First-principles data

[r2SCAN+rVV10] a-Ta2O5, one Kr atom, at one cell's bottleneck, in a ring of 6 Ta and 6 O atoms, centred 1.27 Å from the nearest atom of the undisturbed glass, closest contact Kr to O 2.65 Å, at the transition state (remark: a learned potential made the glass; bonds of the glass change): Bader charge of Kr = 0.06 e, largest displacement of an atom of the glass = 1.46 Å, strain energy of the glass = 2.39 eV